Computed values

| crystal | space group | system | functional | remark | result |
|---|---|---|---|---|---|
| double perovskite Sr₂AlNbO₆ | - | substitutional Rh on the Al site, sublattice concentration 1/4 | r²SCAN | - | a-axis lattice constant 7.827 Å; mean distance between the dopant and its 6 nearest neighbours 1.986 Å; per-atom volume change ΔV/V0 1.533 % |
| InGaAl₂O₆ (001) | C2/c | t_film = 10.4 Å | r²SCAN | - | calculated band gap 2.23 eV |
| InAlO3 | R3c | - | GGA-PBEsol | - | calculated maximum gap around the Fermi energy 2.427 eV; calculated electronic gap between occupied and empty levels 2.427 eV |
| SrAu₄Sn | F-43m | substitutional Ni on the Au site, sublattice concentration 1/16 | LDA | doubtful: the moment doesn't fit the electron count, so bands are partly filled on this k-mesh | calculated electronic gap between occupied and empty levels 0.000 eV |
| BaAg2BiAs | P4/nmm | (100) surface, 4.7 Å film | GGA-PBEsol | doubtful | D(E) averaged from about 0.2 eV below to about 0.2 eV above EF 0.282 states/eV per atom |
| Ag2CdSnS2Se2 | C2 | neutral Ag vacancy, 32-atom cell, from the pure elements | rev-vdW-DF2 | doubtful: it includes the strain energy of another functional's geometry | formation energy E_f 0.58 eV |
| CsRbTe₃ (110) | Cmc2₁ | t_film = 13.7 Å | HSE | - | calculated smallest direct gap 1.570 eV |
| La₄SnSb₂ | I-42d | neutral Sb monovacancy, 28 atoms per supercell, pure elements as reference | HSE | doubtful: it includes the strain energy of another functional's geometry | formation energy E_f 4.07 eV |
| Ir₃Si (101) | I4/mcm | t_film = 4.4 Å | mBEEF | doubtful: it includes the strain energy of another functional's geometry | γ_surf 2.52 J/m^2 |
| Sc₆RuGe₂ (10-10) | P-62m | t_film = 12.5 Å | PET-MAD-S 1.6 (machine-learned potential) | - | γ_surf 1.25 J/m^2 |
| ZnInSn | F-43m | (110) surface, 18.6 Å film | HISS | doubtful: it includes the strain energy of another functional's geometry | γ_surf 0.48 J/m^2 |
| CdZn₂S₃ (11-20) | R3m | t_film = 3.9 Å | HSE | - | IP 6.84 eV |